First-principles data

formula & symmetry & method & result \\
\hline
Sc3Pd2Ga3 & P-62m & DFT-r2SCAN & unscreened Drude plasma energy 4.15 eV; smallest eigenvalue of the unscreened plasma frequency tensor 3.06 eV; position of the lowest plasmon resonance 13.29 eV; Q_LSP (−ε′/ε″) at 633 nm 0.32; solar absorptivity of the opaque material 37 %; daylight transmittance of a 10 nm film 27 % \\
Ba2MgAu4Ga3 & P-4m2 & DFT-r2SCAN & unscreened Drude plasma energy 4.15 eV; smallest eigenvalue of the unscreened plasma frequency tensor 4.06 eV; position of the lowest plasmon resonance 9.69 eV; Q_LSP (−ε′/ε″) at 633 nm 0.46; solar absorptivity of the opaque material 36 %; daylight transmittance of a 10 nm film 26 % \\
La5PdTe4 & I4/mmm & r2SCAN+rVV10 & unscreened Drude plasma energy 2.65 eV; smallest eigenvalue of the unscreened plasma frequency tensor 2.46 eV; position of the lowest plasmon resonance 11.50 eV; solar absorptivity of the opaque material 59 %; daylight transmittance of a 10 nm film 62 %; width of the hyperbolic region 0.00 eV \\
Ru2GaSn & P4/mmm & DFT-r2SCAN & unscreened Drude plasma energy 6.25 eV; position of the lowest plasmon resonance 19.85 eV; solar absorptivity of the opaque material 45 %; daylight transmittance of a 10 nm film 26 %; width of the hyperbolic region 0.00 eV; average interband ε₂ between 800 and 2500 nm 5.8 \\